DFT results

At the PBEsol level, TiGeO4 (Pnc2) (remark: doubtful) shows a m_h* (harmonic average over directions) of 1.824 m_0.
According to rev-vdW-DF2, B2NP (P-6m2) has a m_h* (harmonic average over directions) of 0.116 m_0.
At the PBE level, LuScSi2O7 (C2) ((100) plane strained biaxially by +3.6%) (remark: doubtful) shows a m_h* (harmonic average over directions) of 3.494 m_0.
At the PBEsol level, Sn2SiGeO8 (Pmmm) shows a m_h* (harmonic average over directions) of 1.669 m_0.
According to LDA, PbCd5S2Se4 (Cm) ([010] axis strained by +1.5%, remaining dimensions unchanged) (remark: doubtful) has a m_h* (harmonic average over directions) of 0.890 m_0.
At the PBEsol level, Cs2MnTe2 (Ibam) (remark: doubtful) shows a m_h* (harmonic average over directions) of 1.460 m_0.
According to SCAN, LuInGa2O6 (R3) (remark: doubtful) has a m_h* (harmonic average over directions) of 2.518 m_0.
At the PBE+D3(BJ) level, antimony sulfide iodide (SbSI) (Pnma) ((001) plane strained biaxially by +1%) (remark: doubtful) shows a m_h* (harmonic average over directions) of 0.482 m_0.
According to PBE, W3MoTe8 (P-6m2) (+2.4% uniaxial strain along [11-20]) (remark: doubtful) has a m_h* (harmonic average over directions) of 1.099 m_0.
At the PBE+D3 level, CuAu-ordered InGaP2 (P-4m2) shows a m_h* (harmonic average over directions) of 0.143 m_0.
According to PBEsol, Bi2ScAlO6 (P-6m2) has a m_h* (harmonic average over directions) of 1.401 m_0.
At the PBEsol+D3 level, Ga3PO7 (R3m) (remark: doubtful) shows a m_h* (harmonic average over directions) of 1.928 m_0.
At the PBE level, GePb2O6 (C2) (remark: doubtful) shows a m_h* (harmonic average over directions) of 2.580 m_0.
At the rev-vdW-DF2 level, InB5N6 (P-62m) (at 6 GPa) (remark: doubtful) shows a m_h* (harmonic average over directions) of 0.745 m_0.
At the PBE+D2 level, an atomically thin sheet of indium monosulfide (InS) (remark: doubtful) shows a m_h* (harmonic average over directions) of 3.918 m_0.
At the PBE level, Ca2SbTaO6 (I4/m) shows a m_h* (harmonic average over directions) of 0.386 m_0.
According to PBEsol, YLuAl2O6 (P-3m1) ([0001] axis strained uniaxially by +3.6%) has a m_h* (harmonic average over directions) of 1.264 m_0, an E(ε) − E(0) of 7.798 meV atom⁻¹ and an axial stress under uniaxial loading (tensile positive) of 6.257 GPa.
At the r2SCAN level, soda ash (Na2CO3) (C2/m) ((001) plane strained biaxially by +0.75%) (remark: doubtful) shows a m_h* (harmonic average over directions) of 3.172 m_0.
According to PBE, GaY2H9 (P-3m1) has a m_h* (harmonic average over directions) of 0.614 m_0.
According to PBEsol, ordered K0.5Li0.5BiO3 (R3) (remark: doubtful) has a m_h* (harmonic average over directions) of 2.782 m_0.
According to PBE, ordered Ge0.5Si0.5O2 (Pc) ([010] axis strained uniaxially by +0.5%) has a m_h* (harmonic average over directions) of 2.553 m_0.
According to PBEsol, Mg4Zn3O7 (R-3m) ([1-100] axis strained uniaxially by -1.5%) has a m_h* (harmonic average over directions) of 1.218 m_0, an E(ε) − E(0) of 1.874 meV atom⁻¹ and an axial stress under uniaxial loading (tensile positive) of -4.012 GPa.
According to PBEsol, Pb6SeTe5 (C2/m) (remark: doubtful) has a m_h* (harmonic average over directions) of 0.127 m_0.
According to mBJ, InGa2N3 (R3) has a m_h* (harmonic average over directions) of 0.526 m_0.
According to PBEsol, CuGaW2O8 (C2/c) ((100) plane strained biaxially by +2%) has a m_h* (harmonic average over directions) of 2.119 m_0, an E(ε) − E(0) of 6.774 meV atom⁻¹ and a direction-averaged in-plane stress σ_ip (positive for tension) of 5.311 GPa.
At the r2SCAN level, AlN (F-43m) (at 3 GPa) (remark: doubtful) shows a m_h* (harmonic average over directions) of 0.693 m_0.
At the PBEsol level, alpha-Sr3P2O8 shows a m_h* (harmonic average over directions) of 1.963 m_0.
At the PBEsol level, Sc2GaAl3N6 (Cm) (+1% uniaxial strain along [100]) shows a m_h* (harmonic average over directions) of 0.557 m_0, an E(ε) − E(0) of 0.764 meV atom⁻¹ and an axial stress under uniaxial loading (tensile positive) of 2.610 GPa.
According to rev-vdW-DF2, ordered W0.25Mo0.75Se2 (Pmm2) ((010) plane strained biaxially by -0.75%) has a m_h* (harmonic average over directions) of 1.038 m_0, an E(ε) − E(0) of 1.691 meV atom⁻¹ and a direction-averaged in-plane stress σ_ip (positive for tension) of -1.663 GPa.
At the GFN1-xTB (tight binding) level, ordered Ge0.3125Si0.6875 (Pm) shows a m_h* (harmonic average over directions) of 0.237 m_0.
At the PBE level, GeSi5N8 (I-4) (+3% biaxial strain in the (110) plane) (remark: doubtful) shows a m_h* (harmonic average over directions) of 1.281 m_0 and an E(ε) − E(0) of 27.50 meV atom⁻¹.
At the mBJ level, SnZn3Zr4O12 (Im-3) shows a m_h* (harmonic average over directions) of 3.528 m_0.